At the PBEsol level, Pu2Pt2Ge (space group P4/mbm) (remark: not the ground state) shows a lowest ω_opt(Γ) (< 0 if imaginary) of 32.92 1/cm.
According to SevenNet-0 (machine-learned potential), RuFeIr4 (space group Pmmm, no. 47) has an E_form of 0.05 eV per atom.
According to HSE06+D3(BJ), ZrTeS2 (space group Pm, no. 6) (remark: doubtful: it includes the strain energy of another functional's geometry) has an E_form of -1.22 eV per atom.
At the PET-OMAD-S (machine-learned potential) level, Au2Cu4Sn3 (space group C2/m, no. 12) shows a mean atomic volume of 17.4 Å³/atom.
At the r2SCAN level, Au2TiF6 (space group P-31m, no. 162) (remark: without LO-TO splitting) shows a highest optical phonon frequency at Γ of 598 1/cm.
According to MS1, Zn2AuGaSe4 (space group Amm2, no. 38) has a mean atomic volume of 24.2 Å³/atom.
At the MACE-MPA-0 (machine-learned potential) level, Nb2Ni2In (space group P4/mbm) (remark: without LO-TO splitting) shows a highest optical phonon frequency at Γ of 266 1/cm.
At the HSE06 level, Cu2TlIn5P4S4 (space group I-42m, no. 121) shows a computed lowest direct band-gap energy E_dir of 0.899 eV.